{"formula": "Fe2O2F", "sg": "C2/c", "xc": "r²SCAN", "formation enthalpy [eV/atom]": -1.83}
{"formula": "K₂Mn₅Sb₄", "sg": "P4̄m2", "xc": "r²SCAN", "formation enthalpy [eV/atom]": -0.36}
{"formula": "LiLuSiO₄", "sg": "Pbcn", "xc": "HSE", "formation enthalpy [eV/atom]": -3.06}
{"formula": "Sc₂MnGe₂", "sg": "P4/mbm", "xc": "GGA-PBE", "formation enthalpy [eV/atom]": -0.63}
{"formula": "CsCr₅Te₈", "sg": "C2/m", "xc": "GGA-PBE", "formation enthalpy [eV/atom]": -0.33}
{"formula": "ScO(OH)", "sg": "Pmn2₁", "xc": "r2SCAN0", "formation enthalpy [eV/atom]": -2.88, "measured": "ScO(OH) (orthorhombic): formation enthalpy = -1093.3 kJ/mol (298 K)"}
{"formula": "Hg₄Cd₆S₉", "sg": "C2", "xc": "r²SCAN", "formation enthalpy [eV/atom]": -0.56}
{"formula": "Cd2(CO3)(SeO3)", "sg": "P21/m", "xc": "r²SCAN", "formation enthalpy [eV/atom]": -1.27}
{"formula": "NaCuTe", "sg": "P4/nmm", "xc": "GGA-PBE", "formation enthalpy [eV/atom]": -0.48}
{"formula": "Nb4N5", "sg": "I4/m", "xc": "GGA-PBE", "formation enthalpy [eV/atom]": -1.05}
{"formula": "MgSiF6", "sg": "P21/c", "xc": "r²SCAN", "formation enthalpy [eV/atom]": -3.61}
{"formula": "CeRe₂SiC", "sg": "Cmcm", "xc": "r²SCAN", "formation enthalpy [eV/atom]": -0.51}